CHCHCCHCC/Ir(100) / rev-vdW-DF2 / nearest-neighbour C_ads–Ir_surf distance 2.01 angstrom / length of the longest C-C bond within the adsorbed species 1.50 angstrom / C–H bond length in the adsorbate 1.10 angstrom